When Cr migration by the vacancy mechanism in Mo3Al in Pm-3n (on Mo's site, paired with a vacancy of Mo) is calculated with DFT-r2SCAN, the Bader charge on Cr at the saddle point is 0.06 e, the transition-state chromium magnetic moment is 1.04 μB, the defect relaxation volume in the saddle-point configuration is -4.6 Å3, the minimum Cr-Mo distance at the transition state is 2.41 Å and the minimum Cr-Al distance at the transition state is 2.64 Å.